Task: estimate the r²SCAN result for YAgAu₂ (P4/mmm).
Answer: formation energy -0.5 eV per atom